PBEsol predicts that BeZnS₂ in I-42d has a mean electron effective mass of 0.39 electron masses.

PBEsol predicts that Rb₃AuC₄N₄ in R3c (remark: doubtful: two programs disagree under PBEsol) has a mean electron effective mass of 3.10 electron masses.

PBEsol gives CsMgZn₃As₃ in Pmm2 (remark: doubtful: the gap is so narrow that the bands may be inverted) a mean electron effective mass of 0.19 electron masses.

TASK predicts that CsCuTe in P-6m2 has a mean electron effective mass of 0.15 electron masses.

PBEsol predicts that Sc3In2N5 in C2/m has a mean electron effective mass of 0.47 electron masses.

HISS predicts that Ba₂CdAl₂O₆ in C2/m has a mean electron effective mass of 0.39 electron masses.

HSE06 predicts that BaAlGaO₄ in Cc has a mean electron effective mass of 0.42 electron masses.

r2SCAN+rVV10 gives K2ScInCl6 in R-3 (remark: doubtful) a mean electron effective mass of 1.63 electron masses.

r²SCAN gives K₂ZnSiS₄ in I-4 a mean electron effective mass of 0.37 electron masses.

HSE06+D3(BJ) gives SnBr₂I₂ in C2/c a mean electron effective mass of 0.75 electron masses.

HSE06 predicts that AuAs3O8 in C2/m has a mean electron effective mass of 0.50 electron masses.

HSE06 predicts that CdMg₃O₄ in P-4m2 has a mean electron effective mass of 0.37 electron masses.